DFT results

According to r²SCAN on HSE06 geometries, a defect pair of Be at the Al position and a N-site vacancy in w-aluminum nitride (charge +1, spin 1/2, about Cs symmetry, nucleus: Al with 4 N at 1.88 to 1.91 Å, 3.0 Å from the atom with the most spin, mean of 2 alike) (remark: the isotropic part lacks core polarization) has a ²⁷Al isotropic hyperfine coupling constant of 10.9 MHz and a ²⁷Al anisotropic hyperfine constant b (A∥ = a + 2b) of 0.91 MHz.